Q: What does DFT (r2SCAN) give for molybdenum-doped GeO₂ in the rutile (P42/mnm) structure (Mo on 6.25% of Ge sites, 2.2×10²¹ Mo atoms per cm³) (without spin-orbit coupling, periodic arrangement of neutral dopant atoms, undoped bulk r2SCAN cell dimensions) (remark: not checked against measurements)?
A: The mean energy of the second-lowest minority-spin Mo d level in the conduction band (above the valence band edge) is 4.20 eV, the bottom of the second-lowest minority-spin Mo d level in the conduction band (above the valence band edge) is 4.06 eV, the top of the second-lowest minority-spin Mo d level in the conduction band (above the valence band edge) is 4.32 eV, the filling of the second-lowest minority-spin Mo d level in the conduction band is 0.0 % and the share on Mo of the second-lowest minority-spin Mo d level in the conduction band is 66 %.